DFT results

| compound | space group | case | theory | result |
|---|---|---|---|---|
| MoCoB | Pnma | - | r2SCAN | density 9.11 g/cm³; energy above competing phases 5 meV/atom; cohesive energy 5.90 eV/atom; states at Fermi level 0.26 per eV per atom |
| BaCu₃O₄(111) surface | Cmmm, no. 65 | - | r2SCAN | surface energy 0.70 J/m2 |
| Bi₃O₂SeSCl | I4mm, no. 107 | - | r2SCAN+rVV10 | volume 21.4 Å³/atom |
| AgZn₂InS₄ | P3̄m1, no. 164 | - | r2SCANh | net moment 0.00 μB/atom |
| MgRu₂Sb | Fm3̄m, no. 225 | - | r2SCAN+rVV10 | net moment 0.00 μB/atom |
| In₅As₄P | P4̄m2, no. 115 | - | r2SCAN+rVV10 | volume 27.6 Å³/atom |
| Sc3InN4 | P-3m1 | - | r2SCAN | energy of formation -1.61 eV/atom |
| BaCaAu2As2 | Pnnm | (211) surface | r2SCAN+rVV10 | surface energy 0.77 J/m2 |
| MnGeO₄ | Pmn2₁, no. 31 | - | r2SCAN+U | volume 9.3 Å³/atom |
| CaBi(PO₄)Cl₂ | P1̄, no. 2 | - | HSE06 | computed band gap 4.49 eV |
| CaSn₂As₂ | R3̄m, no. 166 | - | r2SCAN+rVV10 | bulk modulus 50 GPa |
| MoCoSi | Imma, no. 74 | - | r2SCAN | net moment 0.00 μB/atom |